DFT results

| Compound | Method | Remark | Result |
|---|---|---|---|
| amorphous Ga7Ge35Se58 | r2SCAN+rVV10 | a learned potential made the glass | density 4.542 g/cm³; Young's modulus 24.501 GPa; mean coordination 2.878; mean bond length 2.431 Å; formation energy -0.242 eV/atom |
| amorphous Sb27Se38Te35 | r2SCAN+rVV10 | a learned potential made the glass; this method failed its lab check; its conductivities tend to be low | Allen-Feldman thermal conductivity (100 K) 0.152 W/(m K); Allen-Feldman thermal conductivity (150 K) 0.159 W/(m K); Allen-Feldman thermal conductivity (200 K) 0.162 W/(m K); Allen-Feldman thermal conductivity (250 K) 0.163 W/(m K); Allen-Feldman thermal conductivity (400 K) 0.164 W/(m K); Allen-Feldman thermal conductivity (500 K) 0.165 W/(m K) |
| amorphous Zn56Sn44 oxide | r2SCAN meta-GGA | a learned potential made the glass | static dielectric constant 14.119 |
| amorphous As21Se79 | r2SCAN+rVV10 | a learned potential made the glass | harmonic heat capacity (100 K) 0.228 J/(g K); harmonic heat capacity (150 K) 0.268 J/(g K); harmonic heat capacity (200 K) 0.288 J/(g K); harmonic heat capacity (250 K) 0.298 J/(g K); harmonic heat capacity (300 K) 0.304 J/(g K); harmonic heat capacity (400 K) 0.311 J/(g K) |
| amorphous Sb40Ge25Te35 | r2SCAN+rVV10 | a learned potential made the glass; this method failed its lab check; its conductivities tend to be low | Allen-Feldman thermal conductivity (600 K) 0.155 W/(m K) |
| amorphous 88.9ZnO·11.1In2O3 | r2SCAN+rVV10 | a learned potential made the glass | electronic dielectric constant 4.47; static dielectric constant 13.6 |
| amorphous Si0.75Al0.25O0.768N0.738 | r2SCAN meta-GGA | a learned potential made the glass | static dielectric constant 6.930 |
| amorphous 43.9La2O3·18.7Al2O3·26SrO·11.4SiO2 | r2SCAN meta-GGA | a learned potential made the glass | static dielectric constant 19.808 |